Simulation summary

Task: estimate the transition-state theory with Eckart tunneling on PBE0-D3(BJ)//ωB97X-D3(BJ) result for the gas-phase protolysis NbI5 + HN(CH3)2 → Nb(N(CH3)2)I4 + HI (remark: the same calculation in ωB97M-V missed its lab check on rates; one step's saddle wasn't found in DFT).
Answer: log10(k_∞/cm³ molecule⁻¹ s⁻¹) at 100 °C -15.7, log10(k_∞/cm³ molecule⁻¹ s⁻¹) at 200 °C -15.5, log10(k_∞/cm³ molecule⁻¹ s⁻¹) at 300 °C -15.3 and log10(k_∞/cm³ molecule⁻¹ s⁻¹) at 400 °C -15.1

Q: What does transition-state theory with Eckart tunneling on PBE0-D3(BJ)//ωB97X-D3(BJ) give for the gas-phase protolysis TiCp(OH)2Cl + H2O → TiCp(OH)3 + HCl (remark: the same calculation in ωB97M-V missed its lab check on rates)?
A: The log10(k_∞/cm³ molecule⁻¹ s⁻¹) at 100 °C is -18.2, the log10(k_∞/cm³ molecule⁻¹ s⁻¹) at 200 °C is -17.5, the log10(k_∞/cm³ molecule⁻¹ s⁻¹) at 300 °C is -17.0 and the log10(k_∞/cm³ molecule⁻¹ s⁻¹) at 400 °C is -16.6.

Q: What does transition-state theory with Eckart tunneling on CCSD(T)//ωB97X-D3(BJ) give for the vapor-phase ligand metathesis of NbH2Cl3 with SiH4 giving NbH3Cl2 and SiH3Cl (remark: not checked against measurements; a lower saddle may exist; its basis overbinds saddles with such heavy atoms, so the barrier is probably too low)?
A: The log10(k_∞/cm³ molecule⁻¹ s⁻¹) at 100 °C is -25.0, the log10(k_∞/cm³ molecule⁻¹ s⁻¹) at 200 °C is -22.7, the log10(k_∞/cm³ molecule⁻¹ s⁻¹) at 300 °C is -21.1 and the log10(k_∞/cm³ molecule⁻¹ s⁻¹) at 400 °C is -20.0.

Task: estimate the transition-state theory with Eckart tunneling on PW6B95-D3(BJ)//ωB97X-D3(BJ) (ωB97X-V for some structures) result for the gas-phase silylation ReCl5 + Si2H6 → Re(SiH3)Cl4 + SiH3Cl (remark: not checked against measurements; a lower saddle may exist; part of the path wasn't followed, so the barrier may be higher; strong spin-orbit coupling is left out).
Answer: log10(k_∞/cm³ molecule⁻¹ s⁻¹) at 100 °C -24.7, log10(k_∞/cm³ molecule⁻¹ s⁻¹) at 200 °C -22.6, log10(k_∞/cm³ molecule⁻¹ s⁻¹) at 300 °C -21.2 and log10(k_∞/cm³ molecule⁻¹ s⁻¹) at 400 °C -20.2